DFT results

WSiC2 (space group P3m1) (ε_biax = -2.4% in the (0001) plane) was studied in DFT (PBEsol), where its a-axis lattice constant equals 3.014 Å, its lattice constant c equals 5.654 Å, its density ρ equals 8.810 g/cc, its nearest-neighbor distance averaged over all atoms equals 1.909 Å, its shortest Si–neighbor distance in the first coordination shell equals 1.843 Å and its longest Si bond length in the first coordination shell equals 1.930 Å.

Within rVV10, AlB2As3 (space group P3m1) is found to have an a-axis lattice constant of 3.409 Å, a lattice constant c of 21.29 Å, a density ρ of 4.237 g/cc, a nearest-neighbor distance averaged over all atoms of 2.214 Å, a shortest Al–neighbor distance in the first coordination shell of 2.530 Å and a longest Al bond length in the first coordination shell of 2.692 Å.

InAg2Mg (space group Fm-3m) was studied in DFT (PBE), where its a-axis lattice constant equals 6.770 Å, its density ρ equals 7.598 g/cc, its nearest-neighbor distance averaged over all atoms equals 2.931 Å, its shortest Ag–neighbor distance in the first coordination shell equals 2.931 Å and its longest Ag bond length in the first coordination shell equals 2.931 Å.

CoRuSi2 (space group P4/mmm) was studied in DFT (PBEsol), where its a-axis lattice constant equals 2.875 Å, its lattice constant c equals 5.522 Å, its density ρ equals 7.863 g/cc and its nearest-neighbor distance averaged over all atoms equals 2.433 Å.